First-principles data

Within GGA-PBE, NiO$_{2}$ in Fd$\bar{3}$m is found to have an a of 7.984 angstrom, a density of 4.735 g cm⁻³, an average nearest-neighbour interatomic distance of 1.887 angstrom, a d$_{min}$(O–first shell) of 1.887 angstrom and a d$_{max}$ from O to its first coordination shell of 1.887 angstrom.
Within GGA-PBE, In$_{3}$GaO$_{6}$ in R3 (+3% biaxial strain parallel to (0001)) is found to have an a of 5.618 angstrom, a lattice constant c of 14.07 angstrom, a density of 6.606 g cm⁻³, an average nearest-neighbour interatomic distance of 2.109 angstrom, a d$_{min}$(In–first shell) of 2.165 angstrom and a d$_{max}$ from In to its first coordination shell of 2.340 angstrom.
Within GGA-PBE, Ta3MoVC5 in R3m is found to have an a of 3.118 angstrom, a lattice constant c of 37.95 angstrom, a density of 11.69 g cm⁻³ and an average nearest-neighbour interatomic distance of 2.191 angstrom.
GaB$_{12}$C$_{2}$ in R$\bar{3}$m (uniaxially strained by -1.2% along [0001]) was studied in GGA-PBEsol, where its a equals 5.634 angstrom, its lattice constant c equals 12.62 angstrom, its density equals 3.208 g cm⁻³, its average nearest-neighbour interatomic distance equals 1.679 angstrom, its d$_{min}$(B–first shell) equals 1.588 angstrom and its d$_{max}$ from B to its first coordination shell equals 1.876 angstrom.